Formula, Space group, Theory, Bulk modulus [GPa]
Li2Sn2S3, No. 15, r2SCAN+rVV10, 26